Calculated properties

HgZn2S2Te (P3m1) by PET-OMat-S (machine-learned potential) => lowest Γ-point phonon frequency excluding acoustic modes (imaginary reported as negative) 31.93 cm^-1, average lattice thermal conductivity at 300 K 2.054 W/mK, κph(300 K) perpendicular to the c axis 2.330 W/mK, phonon thermal conductivity along the c-axis at 300 K 1.502 W/mK, average lattice thermal conductivity of the isotopically pure crystal at 300 K 2.074 W/mK
SrCd2F6 (P-31m) by SOGGA => ΘD (elastic) 260.1 K
Be2 Se5 Sn1 Zn2 (Imm2) by mBJ => hole eff. mass (directional harmonic avg.) 0.819 m_0
Al3 As2 B1 N2 (Cm) by DFT-r2SCAN => mean first-shell distance at the Al site 1.971 Å
Hf2GaP (Cmcm) by r2SCAN+SOC => mean density of states in a window of roughly ±0.2 eV centred on EF 0.346 states/eV per atom
Ag1 Li7 O4 (P-43m) by MS-PBEl => E_f -1.48 eV atom⁻¹
Lu1 O8 Sc1 V2 (I-4m2) by HISS => lowest Γ-point phonon frequency excluding acoustic modes (imaginary reported as negative) 111.8 cm^-1
In2 S2 Te1 (Immm), keeping the Lu2S2Te lattice by WC => mean density of states in a window of roughly ±0.2 eV centred on EF 0.272 states/eV per atom